Simulation summary

DFT (PBEsol) gives CrCuO₄ in Cmcm a total magnetic moment per atom of 0.16 μ_B/atom.
HSE06 hybrid DFT gives MnMg₄STe₄ (100) in I4̄ (14.7 Å film) a total magnetic moment per atom of 0.50 μ_B/atom.